Q: What does r2SCAN give for polar orthorhombic (Pca21) Hf0.5Zr0.5O2 with Al on 6.25% of the cation sites, Gd on 6.25% of the cation sites and compensating vacancies on 3.12% of the O sites (stress-free, one quasi-random Hf14Zr14Al2Gd2O62 cell) (remark: linear only in small fields)?
A: The direction-averaged clamped-strain static permittivity is 29.6, the static relative permittivity ε_r along the long axis a at constant strain is 21.0, the strain-clamped static dielectric constant ε_bb is 28.3 and the ε_33^S (static, polar axis c) is 39.4.

Q: What does PBEsol give for the tetragonal (P42/nmc) phase of HfO2 doped with Y on 6.25% of cation sites, with 1.56% of the O sites vacant for charge compensation (on a (001) polar-phase template at 0% epitaxial strain, in its own energetically favored orientation, one Hf30Y2O63 quasirandom configuration) (remark: the same calculation in r2SCAN+rVV10 missed its lab check; the tetragonal cell is distorted, and is tetragonal only on average; linear only in small fields)?
A: The direction-averaged clamped-strain static permittivity is 30.3, the out-of-plane static dielectric constant (constant strain, c axis in plane) is 32.1, the lowest eigenvalue of the clamped static dielectric tensor is 22.0, the ε_2^S (static, ε_1^S ≤ ε_2^S ≤ ε_3^S, principal values) is 29.6 and the ε_max^S (static, largest principal value) is 39.2.

Q: What does r²SCAN+rVV10 with PBEsol's Born charges and ε∞ give for the rutile phase of TiO2 ((101) layer strained to match IrO2 in plane, space group P21/c, indexed on the ideal rutile cell, single domain, fixed lattice vectors, 0 K) (remark: this method missed its lab check; functionals disagree over twofold along one direction; undoped rutile TiO2 comes out much too soft)?
A: The isotropic average of the static dielectric tensor is 249, the static dielectric constant perpendicular to the film is 331, the static κ along the a axis is 260, the static dielectric constant along b is 166 and the static dielectric constant along c is 321.

Task: estimate the LDA result for perovskite SrHfO3 with 1 Ca for Hf and 1 O vacancy in 8 formula units (lowest arrangement found, stress-free, space group P1, pseudocubic axes a ≤ b ≤ c, single domain at 0 K and fixed strain) (remark: the same calculation in r2SCAN+rVV10 missed its lab check; the cell is polar, so this may be a frozen ferroelectric's response).
Answer: isotropic average of the static dielectric tensor 30.1, static κ along the a axis 33.7, static dielectric constant along b 30.8 and static dielectric constant along c 25.9

Q: What does r2SCAN give for monoclinic (P21/c) Hf0.5Zr0.5O2 with Sr on 3.12% of the cation sites and compensating vacancies on 1.56% of the O sites (stress-free, one quasi-random Zr16Hf15SrO63 cell)?
A: The direction-averaged clamped-strain static permittivity is 19.1, the lowest eigenvalue of the clamped static dielectric tensor is 15.9, the ε_2^S (static, ε_1^S ≤ ε_2^S ≤ ε_3^S, principal values) is 20.0 and the ε_max^S (static, largest principal value) is 21.3.

Q: What does LDA give for Sc-doped m-HfO2 (P21/c), 6.25 cat% Sc, with 1.56% compensating O vacancies (zero stress, one Hf30Sc2O63 special quasirandom structure (SQS))?
A: The direction-averaged clamped-strain static permittivity is 17.2, the lowest eigenvalue of the clamped static dielectric tensor is 14.3, the ε_2^S (static, ε_1^S ≤ ε_2^S ≤ ε_3^S, principal values) is 17.9 and the ε_max^S (static, largest principal value) is 19.5.

Q: What does PBEsol give for rutile TiO2 ((100) film at +0.5% biaxial strain, space group C2, the ideal rutile cell's axes, single domain at 0 K and fixed strain) (remark: the same calculation in r2SCAN+rVV10 missed its lab check; its symmetry isn't settled; undoped rutile TiO2 comes out much too soft)?
A: The isotropic average of the static dielectric tensor is 590, the static dielectric constant perpendicular to the film is 252, the static κ along the a axis is 252, the static dielectric constant along b is 300 and the static dielectric constant along c is 1210.

Task: estimate the PBEsol result for TiO2 in the rutile structure with Ga on 2 of the Ti sites and Li on 2 of the interstitial sites in 8 formula units (lowest-energy ordering found, stress-free lattice, symmetry C2, ideal rutile axes chosen so that a ≤ b, single domain, mechanically clamped response at 0 K) (remark: the same calculation in r2SCAN+rVV10 missed its lab check; functionals give different forms of the rutile cell; undoped rutile TiO2 comes out much too soft).
Answer: isotropic average of the static dielectric tensor 32.2, static κ along the a axis 26.3, static dielectric constant along b 23.3 and static dielectric constant along c 46.9

Q: What does r²SCAN+rVV10 with PBEsol's Born charges and ε∞ give for rutile TiO2–HfO2 with (110) superlattice ordering (period of 2 + 1 cation planes, zero-stress cell, P-1 symmetry, axes of the ideal rutile cell with a ≤ b, single domain, constant strain, T = 0 K) (remark: this method missed its lab check; the rutile cell can't hold a distortion that may lower it; undoped rutile TiO2 comes out much too soft)?
A: The isotropic average of the static dielectric tensor is 76.1, the out-of-plane ε_s is 59.8, the static κ along the a axis is 44.8, the static dielectric constant along b is 45.9 and the static dielectric constant along c is 138.

Q: What does r²SCAN+rVV10 with PBEsol's Born charges and ε∞ give for anatase-type TiO2 doped with 1 Ti-site Y and 1 O-site F per 8 formula units (lowest-energy configuration found, relaxed at zero stress, space group Cm, ideal anatase axes a ≤ b, single domain, clamped, 0 K) (remark: this method missed its lab check; a very soft mode makes the permittivity uncertain along one axis; functionals disagree over twofold along one direction; functionals give different space groups; the cell is polar, so this may be a frozen ferroelectric's response)?
A: The isotropic average of the static dielectric tensor is 110, the static κ along the a axis is 41.6, the static dielectric constant along b is 265 and the static dielectric constant along c is 23.5.

Q: What does LDA give for P42/nmc tetragonal HfO2:(V,N), V on 6.25% of cation sites, N on 3.12% of anion sites (zero stress, one Hf30V2O62N2 special quasirandom structure (SQS)) (remark: the same calculation in r2SCAN+rVV10 missed its lab check; the tetragonal cell is distorted, and is tetragonal only on average; functionals disagree widely)?
A: The direction-averaged clamped-strain static permittivity is 62.5, the lowest eigenvalue of the clamped static dielectric tensor is 22.2, the ε_2^S (static, ε_1^S ≤ ε_2^S ≤ ε_3^S, principal values) is 64.8 and the ε_max^S (static, largest principal value) is 100.5.

Q: What does r²SCAN+rVV10 with PBEsol's Born charges and ε∞ give for TiO2:Al,F (rutile, 1 Al_Ti + 1 F_O in 8 f.u.) ((110) film, biaxial strain η = -2%, minimum-energy configuration among those sampled, Cm space group, ideal rutile coordinates with a ≤ b, single domain, strain-clamped, at 0 K) (remark: this method missed its lab check; the cell is polar, so this may be a frozen ferroelectric's response; undoped rutile TiO2 comes out much too soft)?
A: The isotropic average of the static dielectric tensor is 57.2, the static dielectric constant perpendicular to the film is 86.4, the static κ along the a axis is 60.6, the static dielectric constant along b is 60.6 and the static dielectric constant along c is 50.3.

Q: What does LDA give for the tetragonal (P42/nmc) phase of HfO2 doped with Er on 6.25% of cation sites, with 1.56% of the O sites vacant for charge compensation (on a (111) polar-phase template at -2% epitaxial strain, in its own energetically favored orientation, one Hf30Er2O63 quasirandom configuration) (remark: the same calculation in r2SCAN+rVV10 missed its lab check; the tetragonal cell is distorted, and is tetragonal only on average)?
A: The direction-averaged clamped-strain static permittivity is 35.9, the static permittivity normal to the film at fixed strain, with its fourfold axis at about 55° to the film's normal is 42.2, the lowest eigenvalue of the clamped static dielectric tensor is 20.2, the ε_2^S (static, ε_1^S ≤ ε_2^S ≤ ε_3^S, principal values) is 34.8 and the ε_max^S (static, largest principal value) is 52.7.

Q: What does r²SCAN+rVV10 give for Ti-doped tetragonal ZrO2 (P42/nmc) with 12.5% of the cation sites substituted (on a (001) polar-phase template at +2% epitaxial strain, in its own energetically favored orientation, one Zr28Ti4O64 quasirandom configuration) (remark: this method missed its lab check; the tetragonal cell is distorted, and is tetragonal only on average)?
A: The direction-averaged clamped-strain static permittivity is 38.8, the out-of-plane static dielectric constant (constant strain, c axis in plane) is 45.0, the lowest eigenvalue of the clamped static dielectric tensor is 19.0, the ε_2^S (static, ε_1^S ≤ ε_2^S ≤ ε_3^S, principal values) is 43.9 and the ε_max^S (static, largest principal value) is 53.5.

Q: What does PBEsol give for Y-doped m-ZrO2 (P21/c), 12.5 cat% Y, with 3.12% compensating O vacancies (on a (001) polar-phase template at +2% epitaxial strain, in its own energetically favored orientation, one Zr28Y4O62 quasirandom configuration) (remark: not checked against measurements)?
A: The direction-averaged clamped-strain static permittivity is 20.2, the static out-of-plane κ at fixed strain, long and twofold axes in the film plane is 22.4, the orientationally averaged ε_∞ is 5.09, the lowest eigenvalue of the clamped static dielectric tensor is 17.7, the ε_2^S (static, ε_1^S ≤ ε_2^S ≤ ε_3^S, principal values) is 20.5 and the ε_max^S (static, largest principal value) is 22.4.

Task: estimate the LDA result for Ba/Ta co-substituted anatase TiO2 with 1 Ba and 2 Ta on the Ti sublattice per 16 f.u. (lowest-energy config. found, stress = 0, SG P1, ideal anatase axes, a ≤ b, single domain, const. strain, T = 0 K) (remark: the same calculation in r2SCAN+rVV10 missed its lab check; the cell is polar, so this may be a frozen ferroelectric's response).
Answer: isotropic average of the static dielectric tensor 32.9, static κ along the a axis 35.9, static dielectric constant along b 41.4 and static dielectric constant along c 21.5

Q: What does LDA give for the tetragonal (P42/nmc) phase of ZrO2 doped with Ba on 3.12% of cation sites, with 1.56% of the O sites vacant for charge compensation (zero stress, one Zr31BaO63 special quasirandom structure (SQS)) (remark: the same calculation in r2SCAN+rVV10 missed its lab check; the cell is held, and may deform if free; linear only in small fields; functionals disagree widely)?
A: The direction-averaged clamped-strain static permittivity is 50.3, the lowest eigenvalue of the clamped static dielectric tensor is 23.1, the ε_2^S (static, ε_1^S ≤ ε_2^S ≤ ε_3^S, principal values) is 60.2 and the ε_max^S (static, largest principal value) is 67.6.

Q: What does PBEsol give for polar orthorhombic (Pca21) ZrO2 with Si on 6.25% of the cation sites and uncompensated vacancies on 3.12% of the O sites (stress-free, one quasi-random Zr30Si2O62 cell) (remark: not checked against measurements)?
A: The direction-averaged clamped-strain static permittivity is 26.7, the orientationally averaged ε_∞ is 5.87, the static relative permittivity ε_r along the long axis a at constant strain is 21.4, the strain-clamped static dielectric constant ε_bb is 28.6 and the ε_33^S (static, polar axis c) is 30.0.

Task: estimate the PBEsol result for polar o-phase ZrO2 (Pca2_1) doped with Al on 6.25% of cation sites, with 1.56% of the O sites vacant for charge compensation and a further 1.56% vacant uncompensated (zero stress, one Zr30Al2O62 special quasirandom structure (SQS)) (remark: not checked against measurements).
Answer: direction-averaged clamped-strain static permittivity 28.4, orientationally averaged ε_∞ 5.70, static relative permittivity ε_r along the long axis a at constant strain 22.9, strain-clamped static dielectric constant ε_bb 29.1 and ε_33^S (static, polar axis c) 33.2

Q: What does HSE06 give for Sr-doped m-Hf0.75Zr0.25O2 (P21/c), 3.12 cat% Sr, with 1.56% compensating O vacancies (zero stress, one Hf23Zr8SrO63 special quasirandom structure (SQS))?
A: The direction-averaged clamped-strain static permittivity is 17.7, the lowest eigenvalue of the clamped static dielectric tensor is 15.2, the ε_2^S (static, ε_1^S ≤ ε_2^S ≤ ε_3^S, principal values) is 18.4 and the ε_max^S (static, largest principal value) is 19.7.

Task: estimate the PBEsol result for rutile TiO2 with 2 Ti replaced by Nd and 1 oxygen vacancy in a supercell of 12 formula units (lowest-energy ordering found, stress-free lattice, symmetry P1, ideal rutile axes chosen so that a ≤ b, single domain, mechanically clamped response at 0 K) (remark: the same calculation in r2SCAN+rVV10 missed its lab check; the rutile cell is partly reconstructed; the rutile cell can't hold a distortion that may lower it; the cell is polar, so this may be a frozen ferroelectric's response; undoped rutile TiO2 comes out much too soft).
Answer: isotropic average of the static dielectric tensor 48.7, static κ along the a axis 53.6, static dielectric constant along b 56.4 and static dielectric constant along c 36.0

Task: estimate the r²SCAN+rVV10 result for monoclinic (P21/c) ZrO2 with Sr on 3.12% of the cation sites and Ta on 6.25% of the cation sites (stress-free, one quasi-random Zr29Ta2SrO64 cell).
Answer: direction-averaged clamped-strain static permittivity 20.5, lowest eigenvalue of the clamped static dielectric tensor 16.4, ε_2^S (static, ε_1^S ≤ ε_2^S ≤ ε_3^S, principal values) 21.7 and ε_max^S (static, largest principal value) 23.4

Q: What does HSE06 give for praseodymium-doped HfO2 in the polar Pca2_1 phase, Pr on 12.5% of cation sites with compensating V_O on 3.12% of O sites (zero stress, one Hf28Pr4O62 special quasirandom structure (SQS)) (remark: the polar phase is strongly distorted)?
A: The direction-averaged clamped-strain static permittivity is 24.3, the static relative permittivity ε_r along the long axis a at constant strain is 20.3, the strain-clamped static dielectric constant ε_bb is 25.5 and the ε_33^S (static, polar axis c) is 27.2.

Task: estimate the r2SCAN result for Cr-doped m-Hf0.5Zr0.5O2 (P21/c), 6.25 cat% Cr, with 1.56% compensating O vacancies (zero stress, one Hf15Zr15Cr2O63 special quasirandom structure (SQS)).
Answer: direction-averaged clamped-strain static permittivity 18.5, lowest eigenvalue of the clamped static dielectric tensor 15.6, ε_2^S (static, ε_1^S ≤ ε_2^S ≤ ε_3^S, principal values) 19.1 and ε_max^S (static, largest principal value) 20.9